[GGA-PBEsol] TlHg2RuTm4 (P4/mmm, #123): volume = 22 Å³ per atom
[r²SCAN] Pb2Pd5Se6 (R-3m): volume = 22 Å³ per atom
[r²SCAN] orthorhombic CoMnGe: spin polarisation of the current = 98 %, lowest plasma frequency of any direction = 2.63 eV, highest plasma frequency of any direction = 2.93 eV, resistivity times mean free path = 34.7 10⁻¹⁶ Ω m², resistivity times mean free path, along the best axis = 31.4 10⁻¹⁶ Ω m², resistivity times mean free path, along the worst axis = 43.4 10⁻¹⁶ Ω m²
[a calculation of effective masses (r²SCAN on HSE06's structure, without spin-orbit coupling)] PbMg2SnO6 (R3): mean hole mass = 2.95 mₑ, density-of-states mass of the electrons = 0.32 mₑ, electron mass in the lightest direction = 0.33 mₑ, electron mass in the heaviest direction = 0.34 mₑ, electrons' distance to the next band at their edge = 3.50 eV, density-of-states mass of the holes = 9.90 mₑ